Simulation summary

| Compound | Functional | Remark | log10(k1/s⁻¹), forward step, T = 200 °C | log10(k1/s⁻¹), forward step, T = 300 °C | log10(k1/s⁻¹), forward step, T = 400 °C | log₁₀(k_−1/s⁻¹), reverse step, per site with θ = 1 for each reacting adsorbate, T = 300 °C |
|---|---|---|---|---|---|---|
| Ru–ring bond cleavage in Ru(cyclo[CH2CHCHCHCHCH])(CO)3* on Ru(0001) to give adsorbed Ru(CO)3 and adsorbed cyclo[CH2CHCHCHCHCH] | harmonic transition-state theory on optB88-vdW//rev-vdW-DF2 | the same calculation in rev-vdW-DF2 missed its lab check on barriers; the saddle is mainly another motion than the bond's breaking | 13.0 | 13.1 | 13.1 | 3.9 |
| MoBr* → Mo* + Br* on Mo(321) | harmonic transition-state theory on optB88-vdW//rev-vdW-DF2 | the same calculation in rev-vdW-DF2 missed its lab check on barriers; no saddle, as the path falls straight to the products | 11.6 | 11.7 | 11.8 | 11.3 |